Crystal & System & Functional & Remark & Result \\
\hline
pre-reactive complex for the protonolysis reaction Si(CH$_3$)$_2$(OH)$_2$ + H$_2$O → Si(CH$_3$)(OH)$_3$ + CH$_4$ in the gas phase & singlet spin state & PBE0-D3(BJ)//ωB97X-D3(BJ) & not checked against measurements & enthalpy at 298 K relative to the separated reactants -26.9 kJ/mol \\
α-cristobalite SiO2(101) with 4.9 single silanols per nm² & etch step (*O)3SiF + HF(g) + H2O(g) → (*O)2SiF2 + *OH + H2O(g) (HF breaking the Si-O back bond, with H2O as the proton's relay; biaxially strained by -2%), 1.57 nm² cell & HSE06-D3(BJ)//r²SCAN+rVV10 & r2SCAN+rVV10 missed its lab check on barriers & activation barrier (from the adsorbed state) 1.47 eV; transition-state energy (relative to the separated reactants) 0.21 eV; reverse barrier (from the adsorbed products) 0.56 eV \\
clean (10$\bar{1}$0)-oriented GaN surface & Ta atom (bonded to 5 Cl, and to 2 N of the surface) of intact adsorbed TaCl5, adsorbed at a surface density of 1.01 × 10¹⁴ per cm² & HSE06 ΔSCF on r²SCAN+rVV10 geometries & its lab check passed, but had no case like this; partly dissociated, with a bond stretched by over 18%; its calibration, in a metal, may not carry over; less sure, as electrons probably drifted into a level that the hole pulls down; less sure for a transition metal in a compound & core-level Ta 4f7/2 binding energy (from the vacuum level of the adsorbate-free surface, calibrated to one measured line) 31.38 eV \\
surface reaction CH$_3$C(CH)(O)O_ads → CH$_3$C(C)(O)O_ads + H_ads on single-crystal Ir(100) & - & harmonic transition-state theory on r²SCAN+rVV10//rev-vdW-DF2 & the same calculation in rev-vdW-DF2 missed its lab check on barriers & log10 of the forward rate constant in s⁻¹ (200 °C) 6.0; log10 of the forward rate constant in s⁻¹ (300 °C) 7.3; log10 of the forward rate constant in s⁻¹ (400 °C) 8.2; log10 of the backward rate constant in s⁻¹ (300 °C, per site at unit coverages) 6.6 \\
adsorbed CFO on Rh(100) & - & optB88-vdW//rev-vdW-DF2 & the same calculation in rev-vdW-DF2 missed its lab check & formation energy (against H2O(g), CH4(g), HF(g) and H2(g)) 1.18 eV \\
rhombohedral lanthanum aluminate & substitutional iron impurity at the aluminum site, net magnetization 3 μB (q = +2), 2 μB (q = +1) & HISS & the spin is unsure; such values missed their lab check & emission width at 0 K (electron capture at charge +2) 0.50 eV \\
cation-deficient wurtzite ZnO with 2.08% of cation sites vacant to compensate Sn on 2.08% of cation sites & zero external stress, random alloy modelled by one Zn$_{46}$SnO$_{48}$ SQS & r2SCAN & not checked against measurements & static permittivity perpendicular to c (at fixed strain) 9.03; static permittivity along c (at fixed strain) 10.05 \\
amorphous GaZnO_x (Ga/Zn = 2/1) & O atom (bonded to 2 Ga and 1 Zn; 2.83 Å from the defect) at interstitial H (charge -1; as H on metal; nearest metals Ga at 1.6 Å, Ga at 2.7 Å, Zn at 3.0 Å, Zn at 3.0 Å and Ga at 3.1 Å) & LAK on r²SCAN geometries & such values missed their lab check; a learned potential made the glass; usually not the lowest form at this charge & quadrupole coupling C_Q of ¹⁷O 5.02 MHz \\
Al/W(110) (single adatom, 3% biaxial compression) & - & PBEsol & the same calculation in r2SCAN+rVV10 missed its lab check on metal adatoms & adsorption energy from the free atom (negative if bound) -4.100 eV \\
Ba/W co-substituted Pca2₁ HfO$_2$ (Ba on 3.12% of cation sites, W on 3.12% of cation sites) & zero stress, single Hf$_{30}$BaWO$_{64}$ SQS, single domain, axis 1 ∥ long axis, axis 3 ∥ P (fluorite reference) & r2SCAN & not checked against measurements & elastic constant C44 90 GPa; elastic constant C55 78 GPa; elastic constant C66 120 GPa \\
the reaction Pt(acac)2(g) + 6/5 (CH3)2NNH2(g) → Pt(s) + 6/5 CH3NCH2(g) + 12/5 C2H2(g) + 6/5 HCN(g) + 4 CO(g) + 29/5 H2(g) & acac: acetylacetonate & r²SCAN+rVV10//rev-vdW-DF2 & this method missed its lab check, putting depositions too far uphill & electronic reaction energy 14.31 eV; reaction free energy with each gas at 1 bar (200 °C) 3.72 eV; reaction free energy with each gas at 1 bar (300 °C) 1.91 eV; reaction free energy with each gas at 1 bar (400 °C) 0.08 eV \\
tetragonal (P42/nmc) HfO2 with Y on 6.25% of the cation sites and compensating vacancies on 1.56% of the O sites & clamped to the polar phase's (111) plane at 0% biaxial strain, in its own lowest orientation, one quasi-random Hf30Y2O63 cell & LDA & the same calculation in r2SCAN+rVV10 missed its lab check & energy relative to the polar Pca21 film 28.4 meV per formula unit \\
NiCl$_2$ on NiSi$_2$(111) with Si termination and an H precoverage of 7.8 per nm² & supercell area of 1.15 nm² & RPBE//rev-vdW-DF2 & the same calculation in rev-vdW-DF2 missed its lab check on clean surfaces; the layer rearranges into a higher form than its reference, and a lower one may exist; it may split as it lands & adsorption energy (negative if bound) -1.42 eV; change in adsorption energy from the clean surface (positive if weaker) 0.72 eV \\
NH$_3$-assisted hydrolysis of the Si–N bond in the SiCN cluster model Si(CH$_2$SiH$_3$)(OH)$_2$-NHSiH$_3$ in aqueous solution & 3 extra explicit H2O, [etchant] = 1 M, associative pathway & ωB97M-V/C-PCM//B3LYP-D4 & this method missed its lab check; the change with temperature is unreliable; ωB97M-V's Si-N barriers are far below those from measured etch rates & log10 of the Eyring rate per bond in s⁻¹ (80 °C, 1 mol/L of etchant) -0.5 \\
ZnTe:Sb (F-43m, N_Sb = 2.8×10²⁰ cm⁻³, 1.56% of Te sites) & ordered neutral dopants, r2SCAN+rVV10 lattice parameters of the pristine host, spin-orbit coupling neglected & r2SCAN & not checked against measurements; one dopant per cell can't show mixed charge states & number of free holes per dopant 1 \\
amorphous InGaO_x (In/Ga = 1/5) & O atom (bonded to 2 In and 1 Ga at 1.85 to 2.21 Å), non-defective cell, melt-quench realization 5 & r²SCAN with semicore states & such values missed their lab check; a learned potential made the glass & quadrupole coupling C_Q of ¹⁷O 5.75 MHz \\
a-Ru$_{48}$Si$_{12}$O$_{40}$ & formed by rapid cooling of the melt & PBEsol & its elements have begun to separate, so it may depend on the cell's size; not fully relaxed; a learned potential made the glass & density of states at the Fermi level 0.57 states/(eV atom) \\
amorphous InGaZnO_x (In/Ga/Zn molar ratio 2/1/2) & Ga atom (bonded to 5 O; 2.54 Å from the defect) at interstitial H (charge +1; as a hydroxyl; nearest metals Zn at 2.5 Å, Ga at 2.5 Å, Zn at 2.5 Å, In at 2.7 Å and In at 2.7 Å) & LAK on r²SCAN geometries & such values missed their lab check; a learned potential made the glass; includes a lasting rearrangement of the glass & quadrupole coupling C_Q of ⁷¹Ga -21.0 MHz \\
ζ-niobium pentoxide & substitutional iron impurity at the niobium site & DD-RSH-CAM & a charge may not be stable; this method missed its lab check on levels & zero phonon line (electron capture at charge -1) 2.80 eV; relaxation energy (electron capture at charge -1) 1.77 eV; mean phonon energy (electron capture at charge -1) 50 meV; lower bound on the Huang Rhys factor (electron capture at charge -1) 35.4; classical barrier to nonradiative capture (electron capture at charge -1) 0.15 eV; emission peak if radiative (electron capture at charge -1) 1.03 eV \\
zirconium in place of an tantalum atom in amorphous Ta$_{75}$Si$_{25}$ & site average & RPBE on r²SCAN geometries & not checked against measurements; a learned potential made the glass; only 1 site gave a value; sites were chosen for an easy hop of the host's atom & binding energy to a neighbouring Ta vacancy (positive if they attract) 0.40 eV; barrier to hop into a neighbouring Ta vacancy 0.59 eV; activation energy of the vacancy hop relative to Ta's own (barrier difference less binding) -0.59 eV \\
Si dangling bond backed by Si_2O, with added OH, in the interface region of HfSiO$_4$ on a Si(001) substrate & depth 0.6 Å in the Si, lower (001) face against HfSiO$_4$, interface 2 & r2SCAN & one site in one model; this method missed its lab check & O-H bond length (charge state 0) 0.973 Å; harmonic O-H stretch wavenumber (charge state 0) 3501 cm-1; anharmonic O-H stretch wavenumber (charge state 0) 3228 cm-1; harmonic O-D stretch wavenumber (charge state 0) 2549 cm-1; anharmonic O-D stretch wavenumber (charge state 0) 2404 cm-1 \\
bare InAs(110) & W atom (in F5W; bonded to 5 F, and to As of the surface) of the adsorbed product of the step WF6 → WF5* + F*, coverage 0.64 per nm² & r²SCAN on r²SCAN+rVV10 geometries & the product may have lower forms & Bader charge of W (ground state) 2.93 e \\
clean Ni(111) & ordered monolayer of the carboxylic acid C12H24O2 (R-COOH → RCOO* + ½ H2, R = undecyl), 4.81 molecules per square nanometre, with 1 in the computational cell & optB88-vdW on rev-vdW-DF2 geometries & not checked against measurements; uncertain by about 0.2 μB & change in the ferromagnetic slab's spin moment on coating 0.2 μB per molecule \\
Mo-doped ZnO (P63mc, 1.39% of Zn sites substituted, 5.9×10²⁰ cm⁻³) & periodic doping, neutral charge state, lattice vectors held at pristine r2SCAN values, 3m symmetry at the dopant, SOC off & r2SCAN & not checked against measurements & magnetic moment per dopant 2.03 μB; magnetic moment on Mo 1.64 μB; magnetic moment on Mo's neighbors 0.14 μB \\